Benchmark for CsInTe2 (I4/mcm)

### Band gap
| source | value | notes |
|---|---|---|
| DFT-HSE06 | 1.93 eV | calculated |
| DFT-PBE | 1.24 eV | calculated |
| r2SCAN+rVV10 | 1.49 eV | calculated |
| DFT-r2SCAN | 1.58 eV | calculated |
| DD-r2SCANH with spin-orbit coupling | 2.04 eV | calculated |
| lab | 2.16 eV | - |